First-principles data

N2H4 adsorbed on Mo(321) precovered with 2.4 (Cp) per nm², 1.67 nm² cell by r2SCAN+rVV10//rev-vdW-DF2 (remark: the same calculation in rev-vdW-DF2 missed its lab check on clean surfaces; the layer has a lower arrangement that the search missed) -> adsorption energy (negative if bound) -1.65 eV
CHF3 adsorbed on GaN(0001) with NH2 on 3/4 of the top Ga atoms and NH3 on the remaining 1/4, 0.95 intact molecules per nm² by ωB97M-V//r2SCAN+rVV10 (remark: not checked against measurements; the slab has an unscreened polarization field) -> adsorption energy (negative if bound) -0.26 eV
Rh(hfac)(CO)2 adsorbed on Rh(111) precovered with 4.5 C2H5 per nm², 1.57 nm² cell, hfac: hexafluoroacetylacetonate by RPBE//rev-vdW-DF2 (remark: the same calculation in rev-vdW-DF2 missed its lab check on clean surfaces) -> adsorption energy (negative if bound) 0.84 eV, change in adsorption energy from the clean surface (positive if weaker) 1.24 eV
H2O adsorbed on the Ir(211) surface with 1.6 preadsorbed Cp ligands per nm², in-plane cell area 1.82 nm² by optB88-vdW//rev-vdW-DF2 (remark: the same calculation in rev-vdW-DF2 missed its lab check on clean surfaces) -> adsorption energy (negative if bound) -0.63 eV